Simulation summary

* tetragonal CrCuAl2 (#123), neutral Cu antisite on the Al site (Cu_Al), 32-atom cell: HSEsol average DOS within approximately ±0.4 eV of the Fermi level 0.325 states/eV per atom, degree of spin polarisation around E_F 10.46 %, net spin magnetisation per cell 25.78 Bohr magnetons, max. atomic spin moment m_s 3.345 Bohr magnetons
* Nb4SiC2P (P-6m2), As substituting for Si, 1 in 4: PBEsol+DMFT long-time d-shell moment in the paramagnet (maximum over sites) 0.060 Bohr magnetons, instantaneous d-shell moment (maximum over sites) 1.688 Bohr magnetons
* monoclinic Na2ScSbTe4 (#10), neutral Te antisite on the Sb site (Te_Sb), 32-atom cell: HSE06 calculated width of the largest electronic gap close to E_F 0.941 eV, calculated gap between the highest occupied and lowest unoccupied levels 0.000 eV
* orthorhombic Sc2Zr2Ti3MnP4 (#35): PBEsol average DOS within approximately ±0.4 eV of the Fermi level 0.585 states/eV per atom, degree of spin polarisation around E_F 4.53 %, max. atomic spin moment m_s 0.949 Bohr magnetons, mixing energy relative to Sc2Zr3Ti3P4 and Sc2Ti3Mn3P4 in the Pmm2 structure -23.96 meV per atom
* lithium niobate-type ZnGeO3, Zn-site Fe (Fe_Zn), 1 in 8: HSE06 calculated gap between the highest occupied and lowest unoccupied levels 1.206 eV, net spin magnetisation per cell 4 Bohr magnetons, max. atomic spin moment m_s 3.655 Bohr magnetons
* orthorhombic LaFeAl4 (#51), Al-site Pb (Pb_Al) (next to 6 Al, 2 Fe and 4 La), 1 in 16: optPBE-vdW (remark: doubtful: it includes the strain energy of another functional's geometry) energy of substitution 0.74 eV
* tetragonal Fe9Co2Pt (#123), Co-site Ni (Ni_Co), 1 in 4: HSE06 average DOS within approximately ±0.4 eV of the Fermi level 0.300 states/eV per atom, degree of spin polarisation around E_F -32.13 %, net spin magnetisation per cell 59.99 Bohr magnetons, max. atomic spin moment m_s 3.214 Bohr magnetons
* orthorhombic SrCaZnAs2 (#36): PET-MAD-S 1.6 (machine-learned potential) frequency of the lowest Γ-point optical mode (negative values denote imaginary frequencies) 79.95 cm^-1
* monoclinic Mg2Au2Ag3 (#12): LDA calculated bandgap energy 0.00 eV
* monoclinic Cu3AgCd2Si2Te8 (#5): r²SCAN volume 28.8 Å3/atom
* Zr2CoGe (P21/m), (001) surface, 6.9 Å film: r2SCAN+rVV10 work function φ 3.01 eV
* triclinic NaPSe3 (#2): r²SCAN (remark: doubtful: it includes the strain energy of another functional's geometry) formation energy -0.52 eV per atom
* orthorhombic Au3Cu13 (#38), neutral B interstitial defect (B_i), 32-atom cell: r²SCAN max. displacement of host atoms 0.266 Å
* rhombohedral BaCaIrGa (#160), (11-20)-oriented surface, 6.5 Å film: r2SCAN+D3(BJ)-ATM+SOC average DOS within approximately ±0.2 eV of the Fermi level 0.747 states/eV per atom
* monoclinic ZrTi2Sn2S10 (#12): rVV10 volume 22.3 Å3/atom
* orthorhombic Ni4Zn3Ga (#51): HSE06 average DOS within approximately ±0.4 eV of the Fermi level 0.268 states/eV per atom